Simulation summary

V2O2F3 (Cc) / r²SCAN+U / magnetization M: 0.0 μB/atom
ScZr3Mo8 (R3m) / r2SCAN / shear elastic modulus: 62.3 GPa / Young's modulus: 169 GPa / Poisson's ratio: 0.35 / D_calc: 8.27 g/cm^3 / bulk modulus −V(∂P/∂V): 190 GPa / universal anisotropic index: 0.06
C26H24CoN2O12 (P-1) / r²SCAN+rVV10 shifted to the HSE06 gap / direct absorption edge (α = 1 μm⁻¹): 3.64 eV / calculated absorption onset energy minus bandgap: 0.17 eV / direct absorption edge (α = 10 μm⁻¹): 5.20 eV / α_direct at λ = 589 nm: 0.00 per μm / limiting efficiency of a 0.5-micrometre-thick solar cell based on the direct absorption spectrum: 0.8 %
TaRuSi (Ima2) / r2SCAN / density of states at the Fermi level: 0.58 per eV per atom
AmSI (R-3m) / r²SCAN+rVV10 / nearest-neighbour bond length d(Am–S): 2.75 Å / nearest-neighbour bond length d(Am–I): 3.28 Å
KLi3Pa2Se6 (C2/m) / r²SCAN+rVV10 / mean atoms-in-molecules (AIM) charge on K: 0.78 e / mean atoms-in-molecules (AIM) charge on Li: 0.91 e / mean atoms-in-molecules (AIM) charge on Pa: 2.08 e / mean atoms-in-molecules (AIM) charge on Se: -1.28 e
Ba2SrTe3 (Immm) / r²SCAN+rVV10 / average volume of barium atoms by Bader partitioning: 29.3 Å³ / average volume of strontium atoms by Bader partitioning: 21.6 Å³ / average volume of tellurium atoms by Bader partitioning: 55.6 Å³
Fr3BAs2 (C2/c) / r²SCAN+rVV10 / V/N: 40 Å^3/atom
1T-titanium diselenide (P-3m1) / r²SCAN+rVV10 / real part of the relative permittivity at 633 nm: -2.5 / imaginary part of the dielectric constant at a wavelength of 633 nm: 11
C3H8N4O2S (P2_1/c) / r²SCAN+rVV10 / electron density-of-states effective mass: 7.1 m_0 / N_C (300 K): 4.8e+20 cm⁻³ / energy separation to the next conduction band: 0.00 eV / effective mass of holes: 3.8 m_0 / hole DOS effective mass: 5.1 m_0 / N_V (300 K): 2.9e+20 cm⁻³
NiZrTeO6 (P-31c) / r²SCAN+U / shear elastic modulus: 60.4 GPa / Young's modulus: 158 GPa / Poisson's ratio: 0.31 / D_calc: 5.87 g/cm^3 / bulk modulus −V(∂P/∂V): 130 GPa / universal anisotropic index: 0.61
Y2AlF9 (P-3m1) / r2SCAN / splitting of the top two valence bands: 0.00 eV